Computed values

When carbon incorporated interstitially at a Σ = 5 symmetric tilt boundary ((210) boundary plane, [001] rotation axis) in NiAl with the CsCl structure (number of solute atoms per unit GB area = 1.36 nm⁻²) is calculated with r2SCAN, the smallest distance between an carbon atom and any nickel atom is 2.03 Å, the smallest distance between an carbon atom and any aluminum atom is 2.12 Å, the Bader charge of the C solute is -1.82 e and the grain boundary expansion relative to the clean boundary, measured along the boundary normal is 0.04 Å.